{"formula": "wurtzite aluminum nitride", "sg": "No. 186", "case": "Be on the Al site neighboring Mg on the Al site, lowest-energy configuration for each charge state", "xc": "HSE", "remark": "its two charges lie on unlike sites or axes; not checked against measurements", "transition level ε(0/-) measured from the VBM [eV]": 0.74, "∂(ε(0/-1) − E_VBM)/∂P [meV/GPa]": -18, "pressure coefficient of the energy separation from the (0/-1) level up to the CBM [meV/GPa]": 62}
{"formula": "Ti_ads on free-standing monolayer puckered SnSe", "xc": "dielectric-dependent range-separated hybrid r²SCAN", "remark": "the same atoms are lower as another defect; such values missed their lab check", "transition level ε(+/0) measured from the VBM [eV]": 1.18, "transition level ε(+/0) measured down from the CBM [eV]": 1.01, "charge-state transition energy E(+1/0) on the absolute vacuum scale [eV]": -3.90, "transition level ε(0/-) measured from the VBM [eV]": 1.43, "transition level ε(0/-) measured down from the CBM [eV]": 0.76, "charge-state transition energy E(0/-1) on the absolute vacuum scale [eV]": -3.65}
{"formula": "tetragonal rutile tin dioxide", "case": "Au on the Sn site, spin magnetic moments of 1 and 2 μB in charge states 0 and -1, respectively", "xc": "r²SCAN", "remark": "the spin is unsure; one charge would lose its carrier to a band; this method missed its lab check", "transition level ε(0/-) measured from the VBM [eV]": 1.83, "transition level ε(0/-) measured down from the CBM [eV]": -0.05}
{"formula": "cubic yttrium oxide", "sg": "No. 206", "case": "O self-interstitial, spin magnetic moments of 0 and 1 μB in charge states 0 and -1, respectively, metastable in charge state 0", "xc": "r²SCAN", "remark": "one charge is never the lowest (negative U); this method missed its lab check", "transition level ε(0/-) measured from the VBM [eV]": 1.31, "transition level ε(0/-) measured down from the CBM [eV]": 3.36}